| formula | system | theory | remark | segregation energy from the film's middle (negative if favorable) [eV per Ce] |
|---|---|---|---|---|
| vacuum-separated HfO$_2$ ($\bar{1}$11) slab containing 6 cation layers and constructed from the monoclinic structure (space group P21/c) | bare, doped with 1 Ce for Hf per 44 Å² cell, dopants in the second cation layer | PBEsol on r2SCAN+rVV10 geometries | the same calculation in r2SCAN+rVV10 missed its lab check | -0.027 |